Simulation summary

compound, symmetry, system, theory, remark, result, experimental value
BaGa3Al4, P4/mmm, "neutral Ga vacancy (8-fold site), 32-atom cell", PBEsol, doubtful, DOS near EF (about ±0.4 eV) 0.258 states/eV per atom, -
monoclinic HfTa2MoC4, No. 12, -, PBEsol, -, theoretical band gap Eg 0.0 eV, -
tetragonal PdPtCu2, No. 123, -, LDA, -, theoretical band gap Eg 0.0 eV, -
Ni2BiS, Pmma, "sheet, 1 layer", rev-vdW-DF2, -, work function 4.4 eV, -
triclinic Ga14Se7BiTe13, No. 1, -, r2SCAN, -, theoretical maximum bandgap in the neighbourhood of the Fermi energy 1.284 eV; theoretical highest occupied to lowest unoccupied eigenvalue gap 0.000 eV, -
polar orthorhombic hafnium(IV) oxide, No. 29, "substitutional Sc on the Hf site (ScHf), 1 of 8 replaced", PBEsol, -, cell spin magnetic moment 0.969 μ_B; max. atomic spin moment ms 0.190 μ_B, -
cubic Sc5CuSe8, No. 216, -, PBEsol, -, effective mass of electrons 0.52 m0, -
tetragonal Ta2NbMo3, No. 123, "(110) face, 9.0-Å-thick slab", HISS, -, DOS near EF (about ±0.2 eV) 0.645 states/eV per atom, -
tetragonal Sr2La4Sn3O2, No. 139, "neutral Sr-site vacancy (VSr), 33-atom supercell", r2SCAN, -, greatest distance moved by any host atom 0.256 Å, -
LaPtAlSi2, I4mm, "(100) surface, 10.9 Å film", r2SCAN, -, average nearest-neighbor distance 2.588 Å; separation of the film's two opposite outermost atomic planes 8.943 Å; shortest interatomic contact 2.327 Å, -
Al5P2As3, C2, "(100) surface, 17.7 Å film", LDA, -, ionisation energy 5.1 eV, -
cubic Ti6PtSn, No. 200, "neutral Sn-site vacancy (VSn), pure-element reservoirs, 32-atom supercell", r2SCAN, -, ΔEf 4.2 eV, -
Hf4TiS10, P-3m1, "neutral S vacancy (site 2 of 5), 45-atom cell", rVV10, -, cell spin magnetic moment 1.941 μ_B; max. atomic spin moment ms 0.497 μ_B, -
BaGaSnH, P3m1, "(11-20) surface, 6.8 Å film", PBEsol, "doubtful: the cells may differ in a second way, such as a distortion that only some of them made, so their differences needn't come from the stated change", E_surf 0.8 J/m2, -
Pt3Se4Te2, -, "substitutional Bi on the Pt site (BiPt) (next to 3 Se and 3 Te) in a sheet, 1 of 9 replaced", PBEsol, doubtful, electron affinity (EA) 4.7 eV, -
tetragonal Cs2SeF2Cl4, No. 139, "neutral Se-site vacancy (VSe), 36-atom supercell", HSE06, -, theoretical maximum bandgap in the neighbourhood of the Fermi energy 2.594 eV; theoretical highest occupied to lowest unoccupied eigenvalue gap 0.000 eV; cell spin magnetic moment 4 μ_B; max. atomic spin moment ms 0.670 μ_B, -
tetragonal Fe2IrAl3, No. 123, -, LDA, -, net magnetization 0.2 μB/atom, -
monoclinic Ag2SbF8, No. 12, -, SevenNet-l3i5 (machine-learned potential), -, B0 24 GPa, -
monoclinic Ti2VC2, No. 12, -, r2SCAN, -, E_f -0.8 eV atom⁻¹, -
CsRbSrSn2S4, Cm, -, LDA, -, E_f -1.4 eV atom⁻¹, -
orthorhombic SrPdP, No. 38, -, r2SCAN, -, Debye characteristic temperature from elastic data 304.4 K, -
triclinic YScHg4, No. 2, -, PBEsol, "doubtful: the cells may differ in a second way, such as a distortion that only some of them made, so their differences needn't come from the stated change", a 3.450 Å; lattice parameter b 6.073 Å; lattice parameter c 6.929 Å, -
orthorhombic InS (indium(II) sulfide), No. 58, "substitutional Ni on the S site (NiS), 1 of 16 replaced", vdW-DF3-opt1, -, theoretical maximum bandgap in the neighbourhood of the Fermi energy 1.171 eV; theoretical highest occupied to lowest unoccupied eigenvalue gap 1.171 eV, "undoped InS (β, orthorhombic, Pnnm): band gap 2.07 eV (indirect)"
Cu2BiInSe4, I-42m, "neutral Cu-on-In antisite, 32-atom cell, from the pure elements", MACE-MPA-0 (machine-learned potential), -, ΔEf 0.8 eV, -
tetragonal Ti8MnCu3, No. 123, "substitutional Ni on the Cu site (NiCu) (site 1 of 2), 1 of 12 replaced", PBEsol, -, DOS near EF (about ±0.4 eV) 1.002 states/eV per atom, -
rhombohedral Sc4RhNi2, No. 166, "neutral Sc-site vacancy (VSc) (11-fold site), pure-element reservoirs, 28-atom supercell", WC, doubtful: it includes the strain energy of another functional's geometry, ΔEf 1.9 eV, -
tetragonal BeP2 (beryllium diphosphide), No. 92, "(001) face, 8.5-Å-thick slab", HSEsol, -, electron affinity (EA) 4.0 eV, -
HfTiSe4, C2/m, -, rev-vdW-DF2, -, E_f -1.2 eV atom⁻¹, -
cubic PdHg, No. 198, "(001) face, 7.8-Å-thick slab", r2SCAN, -, DOS near EF (about ±0.2 eV) 0.344 states/eV per atom, -
2H-silver aluminium oxide, -, "substitutional Fe on the Al site (FeAl), 1 of 8 replaced", r2SCAN, -, cell spin magnetic moment 5 μ_B; max. atomic spin moment ms 4.039 μ_B, -
monoclinic CaAl2O4 (calcium monoaluminate), No. 11, "substitutional Ag on the Ca site (AgCa), 1 of 4 replaced", HSE06, -, theoretical maximum bandgap in the neighbourhood of the Fermi energy 3.609 eV; theoretical highest occupied to lowest unoccupied eigenvalue gap 2.106 eV; cell spin magnetic moment 1 μ_B; max. atomic spin moment ms 0.491 μ_B, -
trigonal Be3ZnCd2Se3Te3, No. 157, -, MACE-MPA-0 (machine-learned potential), -, B0 55 GPa, -